DFT results

[DFT (PBEsol)] MgCu2-type Al₂Sr (Fd3̄m), neutral strontium vacancy, 24-atom supercell: N(E) within ~0.4 eV of EF = 0.548 states/eV per atom
[r2SCAN meta-GGA] InSc₃YN₅ (Imm2): calculated lowest direct bandgap = 1.242 eV